At the r2SCAN+rVV10 level, the etch step (*Ge)3GeH + H(g) → (*Ge)2GeH2 + *Ge• (H• breaking the Ge-Ge back bond) on (111)-oriented germanium in which every top surface atom carries one H atom (1.25 nm² slab model) shows a shift in the cell's outward dipole moment in the adsorbed-product state, referenced to the surface before the step of -0.03 e Å. At the r2SCAN+rVV10 level, the reaction GeCl3* + H* → GeCl2* + HCl(g) (elimination from an adsorbed fragment; the group's Cl leaves with the other site's H) at neighbouring atoms of two dimers in one row (Ge-GeCl3 and Ge-H) on otherwise H-passivated Si(001)-(2 × 1) surface (lateral cell size 2.36 nm²) shows a Δμ⊥ per cell (TS minus unreacted surface, positive toward vacuum) of -0.06 e Å, a net Hirshfeld charge on the reacting H centre at the saddle point of 0.02 e and a net Hirshfeld charge on the reacting Cl centre at the saddle point of -0.10 e. According to r2SCAN+rVV10, the reaction Si-H* + Ti(OMe)4 → Si-Ti(OMe)3* + MeOH (ligand exchange on a hydrogen-ended surface) on H/Si(100)-(2×1) with one H at each end of every dimer (lateral cell size 1.18 nm²) has a Δμ⊥ per cell (TS minus unreacted surface, positive toward vacuum) of 0.77 e Å, a net Hirshfeld charge on the reacting Si centre at the saddle point of -0.08 e, a net Hirshfeld charge on the reacting H centre at the saddle point of 0.04 e, a net Hirshfeld charge on the reacting Ti centre at the saddle point of 0.96 e, a net Hirshfeld charge on the reacting O centre at the saddle point of -0.21 e and a reaction-induced change in the cell's outward surface dipole, with any gaseous byproduct removed, relative to the surface before the step of 0.47 e Å.